We ran r2SCAN on a Zn atom (bonded to 4 O at 1.95 to 2.06 Å) in InGaZnO4 (amorphous, quench rate = 3 K/ps) (pristine, quenched model 5) (remark: such values missed their lab check; a learned potential made the glass; the sign means little, as η is near 1) and found that its ⁶⁷Zn quadrupole coupling C_Q (eQV_zz/h) is 13.6 MHz and its quadrupolar asymmetry parameter η_Q is 0.91.